First-principles data

Formula	Symmetry	Case	Theory	Remark	Net moment [μB per atom]
NbTi3O8	C2/m	+1.2% biaxial strain in the (001) plane	PBE	-	0.06
CoTa	Pm-3m, No. 221	-	r2SCAN	not the ground state	0.92
CsRbCr2F10	P21	-	PBE+U	-	0.29
NbV2MoO6	R3	-	PBEsol	doubtful	0.28